Computed values

Calculations on GaInS2 in R-3m with r²SCAN yield a density of 4.931 g/cm³, a mean distance to the nearest neighbour of 2.649 Å, a lattice constant a of 3.605 Å, a lattice constant c of 22.32 Å and a mean distance from the Ga site to its 6 nearest neighbours of 2.480 Å.
With r²SCAN, we obtain for ordered Cd₀.₂₅Mg₀.₇₅S₀.₆₂₅Te₀.₃₇₅ in P3m1, no. 156 a density of 3.510 g/cm³, a mean distance to the nearest neighbour of 2.548 Å, a lattice constant a of 4.237 Å, a lattice constant c of 27.80 Å and a mean distance from the Mg site to its 4 nearest neighbours of 2.597 Å.
With GGA-PBEsol, we obtain for ordered NaNbSe₁.₅Te₀.₅ in P3m1, no. 156 a density of 5.869 g/cm³, a mean distance to the nearest neighbour of 2.709 Å, a lattice constant a of 3.571 Å, a lattice constant c of 15.28 Å and a mean distance from the Te site to its 6 nearest neighbours of 2.959 Å.
Calculations on NaHg2LaP2 in P-3m1 with r²SCAN yield a density of 7.295 g/cm³, a mean distance to the nearest neighbour of 2.831 Å, a lattice constant a of 4.532 Å, a lattice constant c of 7.998 Å and a mean distance from the Hg site to its 7 nearest neighbours of 2.989 Å.
Calculations on B₈N₂AsP₃Sb₂ in C2, no. 5 with r²SCAN yield a density of 4.777 g/cm³, a mean distance to the nearest neighbour of 1.794 Å, a lattice constant a of 6.448 Å, a lattice constant b of 8.789 Å, a lattice constant c of 6.451 Å and a β of the conventional cell of 90.01 °.
With GGA-PBEsol, we obtain for CrNi₃Al₂ in Cmmm, no. 65 a density of 6.661 g/cm³, a mean distance to the nearest neighbour of 2.464 Å, a lattice constant a of 4.058 Å, a lattice constant b of 12.19 Å, a lattice constant c of 2.843 Å and a mean distance from the Ni site to its first shell of neighbours of 2.605 Å.
Calculations on C16H14IN3S2 in P1 (at 4.5 GPa) with r2SCAN+D3(BJ) yield a density of 2.213 g/cm³, a mean distance to the nearest neighbour of 1.214 Å, a shortest distance from H to its first shell of neighbours of 1.071 Å, a longest distance from H to its first shell of neighbours of 1.089 Å and a change in volume of -18.13 %.
Calculations on SiI₄ in I-43m, no. 217 with HSE06+D3 yield a density of 3.249 g/cm³, a mean distance to the nearest neighbour of 2.431 Å and a mean distance from the I site to its first shell of neighbours of 2.431 Å. Experiment gives SiI4 (Pa-3) a density of 4.1 g/cm³.
With GGA-PBEsol, we obtain for ordered Hg₀.₅Zn₀.₅S in P6₃mc, no. 186 a density of 6.174 g/cm³, a mean distance to the nearest neighbour of 2.376 Å, a lattice constant a of 3.954 Å, a lattice constant c of 13.11 Å and a mean distance from the S site to its 4 nearest neighbours of 2.439 Å.
Calculations on CdSr₂PtO₅ in Immm, no. 71 with r²SCAN yield a density of 7.091 g/cm³, a mean distance to the nearest neighbour of 2.182 Å, a lattice constant a of 3.886 Å, a lattice constant b of 5.869 Å and a lattice constant c of 11.56 Å.
With r²SCAN, we obtain for NaSrHfNbO6 in F-43m (+3% biaxial strain in the (001) plane) a density of 5.777 g/cm³, a mean distance to the nearest neighbour of 2.179 Å, a shortest distance from Sr to its first shell of neighbours of 2.878 Å, a longest distance from Sr to its first shell of neighbours of 2.936 Å and a strain normal to the (001) plane of -1.158 %.
With r²SCAN, we obtain for TlCuGa₂Te₄ in I-42m, no. 121 a density of 5.808 g/cm³, a mean distance to the nearest neighbour of 2.690 Å, a lattice constant a of 6.393 Å, a lattice constant c of 12.84 Å and a mean distance from the Tl site to its 4 nearest neighbours of 3.129 Å.
With HSE06+D3, we obtain for C₅H₈Te₃ in C2/c, no. 15 a density of 2.973 g/cm³, a mean distance to the nearest neighbour of 1.328 Å, a lattice constant a of 11.89 Å, a lattice constant b of 8.659 Å, a lattice constant c of 9.938 Å and a β of the conventional cell of 99.97 °.
Calculations on Al₆BSb₇ in R3m, no. 160 with r²SCAN yield a density of 4.338 g/cm³, a mean distance to the nearest neighbour of 2.592 Å, a lattice constant a of 4.288 Å, a lattice constant c of 73.90 Å and a mean distance from the Sb site to its first shell of neighbours of 2.630 Å.
With r2SCAN+rVV10, we obtain for GeSnC in P-3m1 a density of 6.168 g/cm³, a mean distance to the nearest neighbour of 2.074 Å, a lattice constant a of 3.697 Å, a lattice constant c of 9.249 Å and a mean distance from the Sn site to its 3 nearest neighbours of 2.251 Å.
With r²SCAN, we obtain for B20 PtAl (uniaxial [001] strain of -2.4%) a density of 12.82 g/cm³, a mean distance to the nearest neighbour of 2.557 Å, a shortest distance from Pt to its first shell of neighbours of 2.557 Å, a longest distance from Pt to its first shell of neighbours of 2.629 Å and a mean transverse strain of 0.784 %. Experiment gives unstrained PtAl (P213) a density of 12.8 g/cm³ (X-ray).